DFT results

Crystal; Case; Method; Remark; Outward displacement of the Al atom [Å]
(0001) surface of fluorinated α-Al2O3, 10.2 F atoms/nm²; top Al atom (originally bonded to 3 F and 3 O) carrying 2 PMe3, reconstructed surface, 1.37 nm² cell; r2SCAN+rVV10; "a state may be metastable; the surface has many rebuilt forms, and lower ones may exist"; 0.97